crystal, symmetry, system, theory, remark, result, measured
ordered Ge0.875Si0.125C, P3m1, -, optB88-vdW, -, ΔEf 0.7 eV per atom, -
w-BN, P63mc, "+1.5% biaxial strain in the (10-10) plane, other dimensions held", DFT-PBEsol, -, total (electronic + ionic) dielectric constant 7, "unstrained BN (hexagonal, P63/mmc): static permittivity 4.15 (ceramic, 298 K, hot-pressed, 100 Hz to 100 MHz)"
Sr2H2ClBr, P4mm, at 4 GPa, PBE+D2, -, "relative permittivity εr (electronic contribution, averaged over directions) 3.961; n∞ (orientational average) 1.990; birefringence (ne − no) 0.007", -
lead germanide (PbGe3), Cm, -, MACE-MPA-0 (machine-learned potential), -, ΔEf 0.2 eV per atom, -
As2 Sc2 Se2 Zr1, Pmmm, (010) in-plane biaxial strain of +3%, PET-OMat-S (machine-learned potential), -, E_strained − E_unstrained 24.47 meV per atom; half-trace of the in-plane stress tensor (compression negative) 5.256 GPa, -
AlBNAs, P3m1, -, LAK, -, direction-averaged hole mass mh (harmonic mean) 0.310 m0, -
Ba1 O6 Ru1 Sr1 Ti1, F-43m, -, DFT-r2SCAN, doubtful: it includes the strain energy of another functional's geometry, ΔEf -2.8 eV per atom, -
TiW4, Fmmm, "+1.6% biaxial strain in the (001) plane, other dimensions held", DFT-PBEsol, -, mean distance to the closest neighbouring atom 2.735 Å; distance from tungsten to the closest atom in its first coordination shell 2.729 Å; longest W bond length in the first coordination shell 2.780 Å, -
La2Ni8AlGa, P-6m2, -, DFT-PBEsol, -, average DOS within approximately ±0.4 eV of the Fermi level 0.679 states/eV per atom, -
niobium tungsten vanadium oxide (NbWV2O8), P2/m, under uniaxial strain of -1.5% in the [100] direction, MACE-MPA-0 (machine-learned potential), doubtful: it relaxed to a cell whose proportions differ from the given one's by over 8%, atomic volume 12 Å3/atom, -
ordered Hf0.5Zr0.5GeO4, C2/m, under uniaxial strain of +1.5% in the [010] direction, AM05, -, direction-averaged hole mass mh (harmonic mean) 1.728 m0, -
F1 Sb1 Se2 Sr1, P4/nmm, -, SevenNet-l3i5+D3(BJ) (machine-learned potential), -, atomic volume 24 Å3/atom, -
Cu1 Ge1 Mg2 O4, Cm, under uniaxial strain of +1.5% in the [001] direction, rev-vdW-DF2, -, lattice parameter a 4.252 Å; b 4.177 Å; cell parameter along the c axis 9.689 Å; ρ_calc 4.920 g/cm³; mean distance to the closest neighbouring atom 2.029 Å; distance from magnesium to the closest atom in its first coordination shell 2.022 Å, -
lead strontium hafnium oxide (PbSrHf2O6), Pmm2, -, SevenNet-l3i5+D3(BJ) (machine-learned potential), -, K0 152 GPa, -
Co2 Pd3 Pt2 Si1, Pm, -, DFT-PBEsol, -, average DOS within approximately ±0.2 eV of the Fermi level 0.954 states/eV per atom; spin polarisation in the vicinity of the Fermi level -57.49 %; maximum spin magnetic moment on a single atom 1.822 Bohr magnetons, -
rhenium tungsten sulfide (ReWS4), P-6m2, with the lattice vectors of TaWS4, PBE+D3(BJ), -, mean distance to the closest neighbouring atom 2.408 Å; avg. NN distance at the Re site (6 neighbors) 2.390 Å, -
In2 O1 Te1, R-3m, -, LAK, -, average DOS within approximately ±0.2 eV of the Fermi level 0.279 states/eV per atom; average electron speed at the Fermi level 5.167 10⁵ m/s, -
WMoCu3Al3 intermetallic, Pmm2, under uniaxial strain of +0.8% in the [100] direction, DFT-PBE, -, longest Al bond length in the first coordination shell 2.848 Å; ⟨ε⊥⟩ -0.331 %, -
barium aluminum zirconium oxide (BaAl2ZrO6), R32, -, DFT (LDA), without LO-TO splitting, highest optical phonon frequency at Γ 768 cm⁻¹, -
gallium aluminum arsenide (GaAl2As3), Imm2, -, DFT-PBEsol, doubtful, me* 0.32 m0, -
ordered Ta1.5Nb0.5O5, Pm, -, HSE06@PBE, -, calculated min. direct gap 4.228 eV, -
B3PAs2, Imm2, -, DFT-r2SCAN, -, lattice parameter a 3.323 Å; b 9.968 Å; cell parameter along the c axis 4.701 Å; ρ_calc 4.547 g/cm³; mean distance to the closest neighbouring atom 1.996 Å, -
Ti3Mo5 intermetallic, C2/m, -, DFT-PBEsol, -, ρ_calc 8.441 g/cm³; mean distance to the closest neighbouring atom 2.647 Å; lattice parameter a 10.32 Å; b 8.654 Å; cell parameter along the c axis 2.790 Å; conventional-cell β 100.3 °, -
ordered Cd0.5Zn0.5SnO2, Pmm2, -, PBE+D3(BJ), -, me* 0.41 m0, -